Simulation summary

LAK on r2SCAN geometries gives a Ga atom (bonded to 5 O; 3.80 Å from the defect) at an O vacancy (charge +2; the missing O was bonded to 1 In and 2 Ga; nearest metals Ga at 2.1 Å, In at 2.2 Å, Ga at 2.4 Å, Zn at 3.0 Å and Ga at 3.0 Å) in a-InGaZnO4 (cooling rate 270 K/ps) (remark: such values missed their lab check; a learned potential made the glass; includes a lasting rearrangement of the glass) a ⁷¹Ga quadrupole coupling constant (C_Q) of -19.6 MHz.
r²SCAN predicts that Cl interstitial in amorphous In-Ga-Zn-O (In:Ga:Zn = 1:2:1) (charge -1, as a chloride ion, with Cl bonded to Ga at 2.28 Å, In at 2.57 Å) (remark: a learned potential made the glass) has a highest local vibrational mode frequency of the defect (harmonic, frozen host) of 309 cm-1 and a net Bader charge of that chlorine atom of -0.65 e.
DD-RSH-CAM gives germanium at the aluminum position in w-aluminum nitride a shortest Ge–N separation, defect charge +1 of 1.86 Å, a Δr(Ge) from the lattice site, q = +1 of 0.01 Å, a shortest Ge–N separation, defect charge -1 of 2.00 Å and a Δr(Ge) from the lattice site, q = -1 of 0.03 Å.
HSE06 on r2SCAN geometries gives SiGe (F-43m) at a substitutional Al doping level of 7.3×10²⁰ cm⁻³ (Ge-site dopant fraction x = 3.12%) (ordered alloy, periodically repeated neutral dopants, lattice constants fixed at the undoped r2SCAN values, no SOC) (remark: not checked against measurements) an energy separation of the L valley from the lowest conduction band minimum in the undoped crystal of 0.427 eV and a L-valley energy relative to the conduction band edge (doped minus undoped) of 0.025 eV.
scalar-relativistic r2SCAN predicts that an isolated pair of neutral Ar and W atoms (lowest electronic state found, the interaction energy over the bare nuclei's repulsion) (remark: not checked against measurements; lacks spin-orbit coupling, which matters here) has a screening function φ(2.8 Å) of 2.86e-05, a screening function φ(3 Å) of 1.45e-05 and a screening function φ(3.25 Å) of 4.64e-06.
RPBE ΔSCF on r2SCAN+rVV10 geometries gives a C atom (in CO; bonded to O, and to Ni of the surface) of reacted COS (split into CO (on Ni) and S (on Al and Ni)) on bare NiAl(110) (coverage 1.08 per nm²) (remark: not checked against measurements; other products may be lower) a C 1s BE shift (adsorbate-free surface WF added, ref. C bound to O and S in COS gas) of -4.41 eV.
r²SCAN predicts that the 14 O atoms (those within 4 Å of the defect) at an O vacancy holding one H (charge +1; as H on metal; the missing O was bonded to 3 In and 1 Zn; nearest metals In at 2.0 Å, Zn at 2.5 Å, In at 2.6 Å, In at 2.8 Å and In at 3.0 Å) in amorphous In-Zn mixed oxide with a molar In-to-Zn ratio of 5:1 (remark: not checked against measurements; a learned potential made the glass; without the cell's charged background, about 0.2 eV higher per unit of positive charge) has an initial-state ⟨E_B(defect) − E_B(no defect)⟩ for the O 1s level of the same atoms of 0.19 eV.
HISS predicts that copper at the silicon position in α-quartz silicon dioxide [P3_221] (spin magnetic moments of 3 and 2 μB in charge states 0 and -1, respectively) (remark: such barriers missed their lab check, and real ones can be far lower) has a nonradiative hole capture barrier in the Marcus approximation, charge state -1 before capture of 0.39 eV.
GGA-PBEsol gives aluminum- and germanium-doped Pca2_1 ZrO2 with the two dopants on 6.25% and 3.12% of the cation sites respectively and 1.56% of the O sites vacant for charge compensation (zero stress, single Zr29Al2GeO63 SQS, lowest-energy unconstrained switching path found, 32 f.u. reversed) (remark: not checked against measurements; the polar phase is strongly distorted; may be too low) an energy barrier to polarisation reversal, ΔE_b of 69.1 meV per formula unit.
r2SCAN+rVV10 gives an antiparallel bilayer of SnS2 with its upper layer shifted 1/6 of the cell's long diagonal from AbC CbA stacking (sites lettered from the bottom, anions in capitals, AbC AcB is at 1/3) (remark: not checked against measurements) a total energy relative to the AbC AcB stacking of 47.90 meV per unit cell, an interlayer separation measured between the facing planes of atoms of 3.487 Å and a potential step ΔV (upper minus lower vacuum) of 0.3 mV.
RPBE//rev-vdW-DF2 gives the reaction Ru(dmbd)(CO)2* → Ru(dmbd)(CO)* + CO* on Ru(10-11) (dmbd: 2,3-dimethylbutadiene) (remark: this method puts whole depositions too far uphill) a reaction energy with each species adsorbed separately of -0.24 eV.
GGA-PBEsol gives polar o-ZrO2 with 3.12% of the cations replaced by Ca and 1.56% of the O sites left vacant as compensation (film orientation (111), +1% biaxial strain, single quasi-random Zr31CaO63 supercell, lowest unconstrained path located for switching 32 formula units) (remark: not checked against measurements) an energy barrier to polarisation reversal, ΔE_b of 21.2 meV per formula unit.
r2SCAN on HSE06 geometries predicts that an iron interstitial defect in beta-silicon nitride [P6_3/m] (charge 0, spin 1, about S6 symmetry, nucleus: N with 3 Si at 1.74 to 1.75 Å, 2.48 Å from the atom with the most spin, mean of 6 alike) has a C_Q(¹⁴N) of -1.66 MHz and a net spin within the atom's Voronoi cell of 0.007 electrons.
transition-state theory on rev-vdW-DF2//r2SCAN+rVV10 gives (benzene)(1,3-cyclohexadiene)ruthenium adsorbed on a full inhibitor layer of acetic acid (bound by AcOH → C2H3O2* + ½ H2; 5.6 per nm²), less one molecule per cell, on clean TiN(100) (surface cell area 1.78 nm²) (remark: not checked against measurements; its electronic state is in doubt; with estimated vibrations) an Arrhenius activation energy of molecular desorption at 250 °C of 0.77 eV, a log10 of the molecular desorption rate constant in s⁻¹ at 150 °C of 8.7, a log10 of the molecular desorption rate constant in s⁻¹ at 250 °C of 10.5 and a log10 of the molecular desorption rate constant in s⁻¹ at 350 °C of 11.6.
harmonic transition-state theory on optB88-vdW//rev-vdW-DF2 predicts that cyclo[CCHCHCHCH]* → CHCHCHCHC* on Ni(111) (remark: the same calculation in rev-vdW-DF2 missed its lab check on barriers) has a base-10 logarithm of the forward reaction rate constant in s⁻¹ at 200 °C of 6.2, a base-10 logarithm of the forward reaction rate constant in s⁻¹ at 300 °C of 7.4, a base-10 logarithm of the forward reaction rate constant in s⁻¹ at 400 °C of 8.2 and a log10 of the reverse rate coefficient in s⁻¹ at 300 °C of 5.2.
LDA predicts that m-ZrO2 (space group P21/c) with substitutional La at 3.12% and Al at 3.12% of cation sites plus charge-compensating vacancies at 1.56% of O sites (relaxed lattice parameters and positions (zero stress), one Zr30LaAlO63 SQS, no configurational averaging) (remark: not checked against measurements) has an ε_∞ (mean) of 5.23.
ωB97M-V//r2SCAN+rVV10 gives the reaction YCl2* + F* → Y vacancy + YFCl2(g) at a top Y atom (originally bonded to 8 F) on (010) YF3 (1.66 nm² supercell) (remark: not checked against measurements) an E_des(etch product) of 6.54 eV.
RPBE + dilute-defect thermodynamics gives an aluminum-on-scandium antisite in scandium trialuminide [Pm-3m] (remark: not checked against measurements) a low-T effective defect formation energy, E_f^eff, for the on-stoichiometry crystal of 1.53 eV.
PBEsol ΔSCF on r2SCAN+rVV10 geometries gives an O atom (in Cl3HMoO; bonded to H and Mo; accepting an H bond from O) of the adsorbed product of the step O-MoCl4* + H2O → O-MoCl3(OH)* + HCl (earlier: MoCl5 binds at O-H and loses Cl as HCl) on hydroxylated α-Al2O3(0001), with 15.3 bridging OH per nm² (coverage 0.73 per nm²) (remark: not checked against measurements; the product may have lower forms) an O 1s chemical shift referenced to the oxygen atom bonded to 2 H in the free H2O molecule of -4.18 eV.
HSE06 on r2SCAN geometries gives a Ga atom (bonded to 5 O; 3.45 Å from the defect) at interstitial H (charge -1; as a hydroxyl; nearest metals Ga at 2.4 Å, Ga at 2.5 Å, Ga at 2.9 Å, In at 3.1 Å and Ga at 3.3 Å) in amorphous In-Ga-Zn oxide (In:Ga:Zn = 1:4:1) (remark: such values missed their lab check; a learned potential made the glass; metals trap two of the electrons, and in HSE06 such forms are almost never as stable as charge +1) a ⁷¹Ga quadrupole coupling constant (C_Q) of -20.5 MHz.
HSE06+rVV10 on r2SCAN+rVV10 geometries predicts that lone tantalum atom on a free-standing one-layer 1T-SnS2 membrane with two S vacancies, one in each face and as near each other as possible (remark: not checked against measurements; a trap on the path costs more to leave) has an activation energy for penetration of the sheet from the site where it lands of 1.07 eV.
B2GP-PLYP-D3(BJ)//ωB97X-D3(BJ) gives gaseous PMe2(iPr) (name: isopropyldimethylphosphine) (remark: not checked against measurements) an AIE of 7.52 eV.
harmonic transition-state theory on r2SCAN+rVV10//rev-vdW-DF2 gives the reaction Rh(cod)(Cp)* + O* → Rh(cod)* + cyclo[CH(O)CHCHCHCH]* on Rh(111) precovered with 7.6 O per nm² (1.57 nm² cell, cod: 1,5-cyclooctadiene) (remark: the same calculation in rev-vdW-DF2 missed its lab check on clean surfaces' barriers; the layer rearranges into a higher form than its reference, and a lower one may exist; the barrier may be too high, as the path starts above the reactants' lowest state; the search may have missed a lower arrangement of the layer; the barrier may be too low, as DFT didn't follow the whole path; the path may rise further; only an estimate, as no saddle converged; the slab's lower magnetic state isn't used; may be too fast, as any rise to the separated fragments isn't counted) a log10(k_f/s⁻¹) at 200 °C, per site at unit coverages of -4.7, a log10(k_f/s⁻¹) at 300 °C, per site at unit coverages of -1.8 and a log10(k_f/s⁻¹) at 400 °C, per site at unit coverages of 0.2.
LDA on r2SCAN+rVV10 geometries predicts that a free-standing (110) film of 16 cation layers cut from polar orthorhombic (Pca21) HfO2 (polar axis c, bare) (remark: not checked against measurements) has a γ_surf (mean of both faces) of 1.87 J m⁻², an energy with respect to the bulk monoclinic (P21/c) phase of 314.7 meV per cation, a total energy of the corresponding bulk phase relative to the bulk m-phase (P21/c) of 48.6 meV per cation and a magnitude of the vacuum-level offset between the two faces of 0.02 eV.